Computed values

## Hf3Rh2CuGaAl2 (No. 8), neutral Hf vacancy (site 2 of 2), 27-atom simulation cell
r²SCAN results
DOS within ~0.4 eV of EF: 0.454 states/eV per atom

## Fe9Al2Ga (P-3m1)
GGA-PBEsol results
DOS within ~0.4 eV of EF: 0.714 states/eV per atom
spin polarization around the Fermi energy: -18.55 %
arithmetic mean of the Voigt and Reuss shear moduli: 59.78 GPa
Hill Young's modulus EH: 161.7 GPa
highest zone-center phonon frequency of the computed cell: 377.1 cm^-1
largest on-site spin moment: 2.330 μ_B

## TaMoCo4Pt2 (No. 38), neutral Mo on the Ta site, 32-atom simulation cell
BEEF-vdW results
DOS within ~0.4 eV of EF: 0.841 states/eV per atom
spin polarization around the Fermi energy: -13.74 %
net μ_spin per cell: 10.51 μ_B
largest on-site spin moment: 0.847 μ_B

## Ti3Co5 (No. 55), neutral interstitial H atom, 32-atom simulation cell
GGA-PBEsol results
DOS within ~0.4 eV of EF: 0.785 states/eV per atom
largest on-site spin moment: 0.000 μ_B

## Ti2Sn3SSe9 (No. 1), Br atom occupying a Se lattice site (site 6 of 9), 1 in every 18 substituted
HSE06+D3(BJ) results
DOS within ~0.4 eV of EF: 0.083 states/eV per atom

## SrMgPt2Sn (No. 119), neutral Mg on the Pt site, 25-atom simulation cell
r2SCAN+SOC results
DOS within ~0.4 eV of EF: 0.455 states/eV per atom

## Ba3ScTa2O9 (No. 164)
WC results
DOS within ~0.4 eV of EF: 0.188 states/eV per atom

## SrCo4O8 (R-3m)
r2SCAN+rVV10 results
DOS within ~0.4 eV of EF: 0.496 states/eV per atom
spin polarization around the Fermi energy: -72.31 %
largest on-site spin moment: 0.433 μ_B